cubic diamond (carbon), substitutional osmium (Os_C), charge +1, spin 1/2, about D2d symmetry, nucleus: C with 4 C at 1.51 to 1.56 Å, 2.59 Å from the atom with the most spin, mean of 8 alike by PBEsol on HSE06 geometries (remark: not a gapped ground state in this method) → isotropic ¹³C hyperfine coupling constant 6.40 MHz, ¹³C anisotropic hyperfine parameter b (A∥ = a + 2b) 1.07 MHz, ∫(ρ↑ − ρ↓) dV over the atom's Voronoi cell 0.007 electrons